Compound & Symmetry & System & Method & Formation energy [eV per atom] & experiment \\
\hline
Ti₄Hg₃SrO₁₂ & C2/m, No. 12 & - & r2SCAN meta-GGA & -2.41 & - \\
Ta₂Hf₂C₂SbP & P-6m2, No. 187 & - & DFT (PBEsol) & -0.84 & - \\
Ag₂Zn₂ThSiO₁₂As₂ & I4₁/acd, No. 142 & - & r2SCAN meta-GGA & -1.90 & - \\
ScSbO₄ & P-42₁m, No. 113 & - & r2SCAN meta-GGA & -2.55 & - \\
Th₄InS₃ & Pm-3m, No. 221 & - & r2SCAN meta-GGA & -1.48 & - \\
GaCaF₅ & C2/c, No. 15 & ISPIN = 1 & r²SCAN+U & -3.50 & - \\
PbIn8O8 & Fm-3m & - & DFT (PBEsol) & -1.11 & - \\
TaRbN₂ & Fd-3m, No. 227 & - & r2SCAN meta-GGA & -1.06 & - \\
Zr₂CeGeO₈ & I-42m, No. 121 & - & r2SCAN meta-GGA & -3.23 & - \\
Sn₄As₃Te & R-3m, No. 166 & - & rev-vdW-DF2 & -0.12 & - \\
BeTi₃B₅ & Cmcm, No. 63 & - & r2SCAN meta-GGA & -0.95 & - \\
NiNb4Te4 & Pbam & - & r²SCAN+rVV10 & -0.48 & - \\
BaKP & Pnma, No. 62 & - & r²SCAN+rVV10 & -0.87 & - \\
V₂SiO₅ & Fddd, No. 70 & - & r²SCANh & -2.93 & - \\
V₅Nb₃O₂₀ & P1, No. 1 & - & r²SCAN+U & -2.57 & - \\
GeSiBr & P-3m1, No. 164 & - & rev-vdW-DF2 & -0.28 & - \\
W₂Pb₃O₉ & R-3m, No. 166 & - & r²SCANh & -1.86 & - \\
Y₃NS & C2/m, No. 12 & - & DFT (PBEsol) & -1.58 & - \\
B₂CN & Amm2, No. 38 & - & r2SCAN meta-GGA & -0.32 & - \\
InY₃Te₆ & Cmc2₁, No. 36 & - & r²SCAN+rVV10 & -1.32 & - \\
Al₂GaZn & P4/mmm, No. 123 & - & vdW-DF-cx & 0.04 & - \\
MgMoO₄ (magnesium molybdate) & Pna2₁, No. 33 & - & r²SCAN+U & -2.35 & MgMoO4 (C2/m): formation enthalpy -329.9 kcal/mol (298 K) \\
BaSb₂ & I4/mmm, No. 139 & - & r2SCAN meta-GGA & -0.76 & - \\
Ga₅Mg₅SrBa₄Na₅Se₂₀ & I-4, No. 82 & - & r2SCAN meta-GGA & -1.46 & - \\
Sr8Au3Si12 & Cmm2 & - & r2SCAN meta-GGA & -0.62 & - \\
WBaO₃ & Pm-3m, No. 221 & - & r²SCAN+rVV10 & -2.65 & - \\
InSc₃Te₆ & R3, No. 146 & - & r2SCAN meta-GGA & -1.13 & - \\
SnGa₃CdP₅ & P1, No. 1 & - & r²SCAN+rVV10 & -0.36 & - \\
Cu₃Si (tricopper silicide) & P6₃/mmc, No. 194 & - & r2SCAN meta-GGA & -0.05 & Cu3Si (phase not stated): formation enthalpy -13.6 kJ/mol \\
Nb₂Ta₂C₃S₂ & R-3m, No. 166 & - & r²SCAN+D4 & -0.91 & - \\
MoKRbO₄ & C2/m, No. 12 & - & r²SCAN+rVV10 & -2.29 & - \\
SnBaTl₂Te₄ & I-42m, No. 121 & - & r²SCAN+rVV10 & -0.77 & - \\